Computed values

With GGA-PBE, we obtain for Ba3SrF4Cl4 (space group I4mm) a speed of sound (longitudinal, polycrystalline) of 3.898 km/s, an aggregate shear-wave velocity VS of 2.037 km/s and a θD from the mean sound velocity of 237.5 K.
Calculations on ZrFe6SiGe5 (space group P-6m2, #187) with TPSS yield a D(E) averaged from about 0.4 eV below to about 0.4 eV above EF of 0.894 states/eV per atom, a spin polarisation of the electronic states near the Fermi level of -33.86 % and a max. atomic spin moment ms of 1.461 μB.